formula, symmetry, functional, result
Ti2MnCoIr2Ga2, P-4m2, r2SCAN + spin-orbit coupling, magnetic anisotropy constant K -1.69 MJ/m³; magnetocrystalline anisotropy energy -0.59 meV per magnetic atom
Ti2Fe3Sb2, R3m, r2SCAN + spin-orbit coupling, magnetic anisotropy constant K 0.047 MJ/m³; magnetocrystalline anisotropy energy 0.011 meV per magnetic atom
Fe5Co, Cmmm, r2SCAN + spin-orbit coupling, magnetic anisotropy constant K 0.25 MJ/m³; magnetocrystalline anisotropy energy 0.018 meV per magnetic atom; anisotropy field 0.25 T; magnetic hardness parameter 0.22; BH_max limit 453 kJ/m³
V2Zn3, I4/mmm, r2SCAN + spin-orbit coupling, magnetic anisotropy constant K 0.0076 MJ/m³; magnetocrystalline anisotropy energy 0.0016 meV per magnetic atom
YFe4Si, Cmmm, r2SCAN + spin-orbit coupling, magnetic anisotropy constant K 0.70 MJ/m³; magnetocrystalline anisotropy energy 0.096 meV per magnetic atom
TiAu4, I4/m, r2SCAN + spin-orbit coupling, magnetic anisotropy constant K 0.90 MJ/m³; magnetocrystalline anisotropy energy 0.48 meV per magnetic atom
Na2InMoF8, Cmmm, r2SCAN + spin-orbit coupling, magnetic anisotropy constant K 0.61 MJ/m³; magnetocrystalline anisotropy energy 0.64 meV per magnetic atom; anisotropy field 7.4 T; magnetic hardness parameter 4.24; BH_max limit 8 kJ/m³
MnCr3Te8, R-3m, r2SCAN + spin-orbit coupling, magnetic anisotropy constant K -1.78 MJ/m³; magnetocrystalline anisotropy energy -0.89 meV per magnetic atom
CoRh4Ge2, R-3m, r2SCAN + spin-orbit coupling, magnetic anisotropy constant K 0.24 MJ/m³; magnetocrystalline anisotropy energy 0.15 meV per magnetic atom
MnRh2, Pnma, r2SCAN + spin-orbit coupling, magnetic anisotropy constant K 1.77 MJ/m³; magnetocrystalline anisotropy energy 0.45 meV per magnetic atom
Fe5Zn2Ga, I4/mmm, r2SCAN + spin-orbit coupling, magnetic anisotropy constant K -0.90 MJ/m³; magnetocrystalline anisotropy energy -0.11 meV per magnetic atom
wolframite-type FeVO4, P2/c, r2SCAN + spin-orbit coupling, magnetic anisotropy constant K 0.18 MJ/m³; magnetocrystalline anisotropy energy 0.067 meV per magnetic atom
ZrCrPt6, P4/mmm, r2SCAN + spin-orbit coupling, magnetic anisotropy constant K -0.49 MJ/m³; magnetocrystalline anisotropy energy -0.38 meV per magnetic atom
Ta2CrCo3, R-3m, r2SCAN + spin-orbit coupling, magnetic anisotropy constant K -4.68 MJ/m³; magnetocrystalline anisotropy energy -0.57 meV per magnetic atom
MnCu3, Pm-3m, r2SCAN + spin-orbit coupling, magnetic anisotropy constant K -0.70 MJ/m³; magnetocrystalline anisotropy energy -0.22 meV per magnetic atom
Fe3NiAl4, P2/m, r2SCAN + spin-orbit coupling, magnetic anisotropy constant K 0.048 MJ/m³; magnetocrystalline anisotropy energy 0.0098 meV per magnetic atom
Fe14CoZn, Cmmm, r2SCAN + spin-orbit coupling, magnetic anisotropy constant K 0.19 MJ/m³; magnetocrystalline anisotropy energy 0.015 meV per magnetic atom; BH_max limit 355 kJ/m³
VIr2Zn2, Cmmm, r2SCAN + spin-orbit coupling, magnetic anisotropy constant K 1.05 MJ/m³; magnetocrystalline anisotropy energy 0.47 meV per magnetic atom
YMn2Ga5, I4/mmm, r2SCAN + spin-orbit coupling, magnetic anisotropy constant K -0.26 MJ/m³; magnetocrystalline anisotropy energy -0.11 meV per magnetic atom
Na4Rh3VS8, R-3m, r2SCAN + spin-orbit coupling, magnetic anisotropy constant K -0.11 MJ/m³; magnetocrystalline anisotropy energy -0.19 meV per magnetic atom
BaNi2In, Cmcm, r2SCAN + spin-orbit coupling, magnetic anisotropy constant K 0.28 MJ/m³; magnetocrystalline anisotropy energy 0.084 meV per magnetic atom
Fe6Ga2C, P4/mmm, r2SCAN + spin-orbit coupling, magnetic anisotropy constant K 0.25 MJ/m³; magnetocrystalline anisotropy energy 0.027 meV per magnetic atom; anisotropy field 1.0 T; magnetic hardness parameter 0.90; BH_max limit 77 kJ/m³
TiFeCo2, P4/mmm, r2SCAN + spin-orbit coupling, magnetic anisotropy constant K -0.023 MJ/m³; magnetocrystalline anisotropy energy -0.0024 meV per magnetic atom
Mn(N2H5)2(SO4)2, P-1, r2SCAN + spin-orbit coupling, magnetic anisotropy constant K 0.021 MJ/m³; magnetocrystalline anisotropy energy 0.028 meV per magnetic atom
FeBON, P4/nmm, r2SCAN + spin-orbit coupling, magnetic anisotropy constant K -1.14 MJ/m³; magnetocrystalline anisotropy energy -0.24 meV per magnetic atom
MgInVO4, P4122, r2SCAN + spin-orbit coupling, magnetic anisotropy constant K -0.21 MJ/m³; magnetocrystalline anisotropy energy -0.11 meV per magnetic atom
ScHfCr4, F222, r2SCAN + spin-orbit coupling, magnetic anisotropy constant K 2.94 MJ/m³; magnetocrystalline anisotropy energy 0.47 meV per magnetic atom
YCoZn, C2/m, r2SCAN + spin-orbit coupling, magnetic anisotropy constant K 0.27 MJ/m³
Ti6Co5, Cmmm, r2SCAN + spin-orbit coupling, magnetic anisotropy constant K 0.014 MJ/m³; magnetocrystalline anisotropy energy 0.0027 meV per magnetic atom
Ni5Pd3, P4/mmm, r2SCAN + spin-orbit coupling, magnetic anisotropy constant K -0.42 MJ/m³; magnetocrystalline anisotropy energy -0.052 meV per magnetic atom
Co3Ni2Pd2, C2/m, r2SCAN + spin-orbit coupling, magnetic anisotropy constant K 0.38 MJ/m³; magnetocrystalline anisotropy energy 0.040 meV per magnetic atom; anisotropy field 0.86 T; magnetic hardness parameter 0.62; BH_max limit 241 kJ/m³
TiMn2, P63/mmc, r2SCAN + spin-orbit coupling, magnetic anisotropy constant K 0.38 MJ/m³; magnetocrystalline anisotropy energy 0.050 meV per magnetic atom